First-principles data

| Crystal | Space group | System | Functional | Calculated Eg [eV] |
|---|---|---|---|---|
| HgPtW | P4/nmm | cell parameters taken from WPtAg | HSE | 0.0 |
| Al₂B₃N₅ | I-4m2 | (100)-plane biaxial strain: +1% | DFT-LDA | 2.4 |